First-principles data

With optB88-vdW, we obtain for Pd$_7$Ti(100) in I4/mmm, tetragonal (9.7 Å slab) a density of states within about 0.2 eV of the Fermi energy of 0.768 states/eV per atom.
Calculations on the (100) surface of Zr2Rh2Au in P4/mbm (7.3 Å film) with rev-vdW-DF2 (remark: doubtful: it includes the strain energy of another functional's geometry) yield an E$_{surf}$ of 2.08 J m-2.
With HISS, we obtain for Ag$_3$Pt(11$\bar{2}$0) in R$\bar{3}$m, rhombohedral (4.2 Å slab) a density of states within about 0.2 eV of the Fermi energy of 0.452 states/eV per atom.
Calculations on AgSc$_3$Mg$_2$ in P4/mmm, tetragonal with r2SCAN+rVV10 yield an enthalpy of formation of -0.12 eV atom⁻¹.
With r2SCAN, we obtain for AgPt$_6$Ir in P4/mmm, tetragonal a computed band-gap energy of 0.00 eV.
Calculations on a neutral Au-on-Ag antisite defect (Au$_{\mathrm{Ag}}$) in AgAu$_5$Sb in P4/mmm, tetragonal (28 atoms per supercell, pure elements as reference) with PBEsol yield an E$_{form}$ of 0.14 eV.
With PBEsol, we obtain for Ta$_2$TiGe$_3$Si$_3$(001) in C2, monoclinic (20.0 Å slab) an electron work function of 4.26 eV.
Calculations on a neutral Pt-on-Se antisite defect (Pt$_{\mathrm{Se}}$) (site 1 of 4) in Pt$_3$TaSe$_8$ in P$\bar{3}$m1, trigonal (36 atoms per supercell, pure elements as reference) with rVV10 yield an E$_{form}$ of 1.29 eV.
With r2SCAN, we obtain for a Fe substitutional on Zn (Fe$_{\mathrm{Zn}}$) (next to 4 Se) in Zn$_2$HgSe$_2$Te in P3m1, trigonal (sublattice concentration 1/8) a cell parameter a of 4.231 Å, a unit-cell edge length c of 10.37 Å and a relative change in volume per atom of 0.024 %.
Calculations on a neutral missing Cl atom (v$_{\mathrm{Cl}}$) in MnCs$_2$Cl$_6$ in Fm$\bar{3}$m, cubic (36-atom supercell) with PBEsol yield a cell spin magnetic moment of 13 Bohr magnetons and a maximum site-projected spin moment of 3.457 Bohr magnetons.
With PBEsol, we obtain for SnAu$_2$Ba$_2$(010) in Immm, orthorhombic (9.6 Å slab) an electron work function of 3.40 eV.
Calculations on Ta$_2$Mn$_2$O$_7$(010) in C2/m, monoclinic (8.9 Å slab) with HSE06 (remark: not the ground state) yield an E$_{surf}$ of 0.61 J m-2.